Simulation summary

Crystal, Symmetry, Functional, Formation energy [eV/atom]
ZrV2C2, R-3m, BEEF-vdW, -0.54
Sr2SnAs2, Immm, r2SCAN meta-GGA, -0.95